Computed values

Within r²SCAN+rVV10, TlSnF3 in #160 is found to have a formation energy from the elements of -2.19 eV/atom.